Compound; Space group; System; Method; Remark; Surface energy per unit area [J/m2]
Zr2BN(001); Cmcm; 4.8 Å film; PET-OMat-S (machine-learned potential); -; 2.35
NbPtGe; Pnma; (010) surface, 9.8 Å film; r2SCAN+SOC; -; 2.00
Cd4S3Te(11-20); R3m; 6.3 Å film; HSE; -; 0.32
Li2RaGeSe4(100); I-42m; 7.0 Å film; PET-MAD-S 1.6 (machine-learned potential); -; 0.40
CdZn3Te4; R3m; (11-20) surface, 10.9 Å film; HSE; -; 0.24
CaLaZnIn(110); F-43m; 5.3 Å film; HISS; doubtful: it includes the strain energy of another functional's geometry; 0.75
SrCu3Ge2(100); C2/m; 7.1 Å film; GGA-PBEsol; -; 1.09
ZnSnAsSb; Cc; (010) surface, 8.6 Å film; HISS+SOC; doubtful: it includes the strain energy of another functional's geometry; 0.61